[r2SCAN] amorphous form of InGaZnO4, O atom (neighbours Zn at 1.95 Å (which has 4 O), Zn at 1.97 Å (4 O), In at 2.14 Å (6 O), In at 2.28 Å (6 O)), pristine, quenched model 2 (remark: not checked against measurements; a learned potential made the glass): O 1s binding energy shift in the initial-state approximation, relative to the O mean in the pristine film = -0.47 eV